compound; case; method; remark; log10 of the rate constant for desorption in s⁻¹ at 200 °C; log10 of the rate constant for desorption in s⁻¹ at 300 °C; log10 of the rate constant for desorption in s⁻¹ at 400 °C
H₂O adsorbed on the Ir (100) facet; -; detailed balance with unit sticking on rev-vdW-DF2; this method missed its lab check on binding energies; 9.5; 10.3; 10.9
PtI2 adsorbed on Pt(111); -; detailed balance with unit sticking on rev-vdW-DF2; this method missed its lab check on binding energies; -29.0; -21.0; -15.3
NH3 adsorbed on Sc/Si-terminated ScSi(010) (axes c < a < b); -; detailed balance with unit sticking on optB88-vdW//rev-vdW-DF2; the same calculation in rev-vdW-DF2 missed its lab check on binding energies; 4.3; 6.0; 7.2
Mo(CO)6 adsorbed on Si-terminated Mo5Si3(110); -; detailed balance with unit sticking on rev-vdW-DF2; this method missed its lab check on binding energies; 13.1; 13.6; 13.9
Al(EtCp) adsorbed on Al-terminated NiAl(100); -; detailed balance with unit sticking on optB88-vdW//rev-vdW-DF2; "the same calculation in rev-vdW-DF2 missed its lab check on binding energies; an adsorbate's ring lies on the surface, and has nearly left its metal"; -9.3; -4.3; -0.8
SiClI₃ adsorbate on a Mo/Si-terminated (110) slab of tetragonal MoSi₂; -; detailed balance with unit sticking on rev-vdW-DF2; this method missed its lab check on binding energies; -15.4; -9.7; -5.8
AlF₃ adsorbed on the Rh (100) facet; -; detailed balance with unit sticking on rev-vdW-DF2; this method missed its lab check on binding energies; 2.3; 4.6; 6.1
AlCl on Al-terminated D0₂₃-ZrAl₃(110); -; detailed balance with unit sticking on RPBE//rev-vdW-DF2; "the same calculation in rev-vdW-DF2 missed its lab check on binding energies; some starts fell apart, so it may be short-lived"; -0.9; 1.9; 3.9
NO adsorbed on the Al/Cu-terminated (001) surface of η2-CuAl, indexed with b < c < a; -; detailed balance with unit sticking on rev-vdW-DF2; this method missed its lab check on binding energies; -10.8; -5.9; -2.6
Ru(acac)3 adsorbed on Al/Ru-terminated RuAl(110); acac: acetylacetonate; detailed balance with unit sticking on rev-vdW-DF2; this method missed its lab check on binding energies; -20.2; -12.7; -7.5
PF₃ on Al-terminated Ni₂Al₃(10-11); -; detailed balance with unit sticking on RPBE//rev-vdW-DF2; "the same calculation in rev-vdW-DF2 missed its lab check on binding energies; an adsorbate has partly split; some starts fell apart, so it may be short-lived"; 4.1; 6.1; 7.6
SiHI3 adsorbed on Si-terminated HfSi(210) (axes b < c < a); -; detailed balance with unit sticking on rev-vdW-DF2; "this method missed its lab check on binding energies; an adsorbate has partly split; some starts fell apart, so it may be short-lived"; -9.2; -4.6; -1.5